Simulation summary

quartz (silicon(IV) oxide) in P3221, no. 154, F–C complex (F_O–C_O), net magnetization 1 μB (q = +2), 0 μB (q = +1), metastable geometry for q = +1 | r²SCAN (remark: one charge is never the lowest (negative U); a lower electronic state was found; the pair isn't bound at some charges; one vibration describes it poorly; such barriers missed their lab check, and real ones can be far lower) | Marcus capture barrier (electron capture at charge +2) 0.74 eV | classical capture barrier from the configuration-coordinate curves (hole capture at charge +1) 0.04 eV | Marcus capture barrier (hole capture at charge +1) 0.02 eV